Au2S4Sr (No. 88), at T = 300 K / r²SCAN / κph ∥ a: 7.8 W m-1 K-1 / LTC along the b-axis: 7.8 W m-1 K-1 / phonon thermal conductivity parallel to c: 9.7 W m-1 K-1
ordered BaSe0.8S0.2 (No. 71) / r²SCAN+rVV10 / NN Ba–S separation: 3.22 Å / NN Ba–Se separation: 3.28 Å
Ba3O9TiWZn (No. 186) / r²SCAN (remark: signs depend on the cell's orientation) / piezo coefficient d15: -7.0 pC/N / piezo coefficient d31: -1.1 pC/N / piezo coefficient d33: 0.7 pC/N
MgZn2TeO6 (C2/c), electrons / HSE06 with spin–orbit coupling / thermopower at 900 K for a doping level of 1e+18 cm⁻³: -497 uV/K / thermopower at 900 K for a doping level of 1e+19 cm⁻³: -301 uV/K / thermopower at 900 K for a doping level of 1e+20 cm⁻³: -128 uV/K
CGe3Ti5 (No. 193) / r²SCAN / SC gap: 0.17 meV / relative spread of the superconducting gap: 50 % / London magnetic penetration depth: 90 nm / ξ: 210 nm / renormalized Sommerfeld coefficient γ0(1 + λep): 19 mJ/(K² mol of formula units) / Fermi-level density of states g(EF) summed over spin: 0.60 per eV per atom
F6SrV (No. 2) / r²SCAN+U and HSE06 / ion-clamped dielectric constant: 2.50 / ionic part of the relative permittivity: 9.76 / refractive index: 1.58 / linear birefringence: 0.049 / sub-gap reflectivity R: 0.051 / electronic part of the polarisability (αel): 7.97 Å³ per formula unit
BaPd2S4 (No. 11) / r²SCAN / binding energy Eb of the Frohlich hole polaron: 24 meV / Fröhlich binding energy for electrons: 20 meV
SrNH (Pnma) / r²SCAN / max. phonon frequency: 3324 1/cm / mean phonon frequency: 638 1/cm / first-moment Debye temperature: 1223 K / width of the largest phonon bandgap: 2509 1/cm / zero-point energy: 118.6 meV/atom / specific heat capacity at constant volume cV (T = 298 K): 0.525 J/(g K)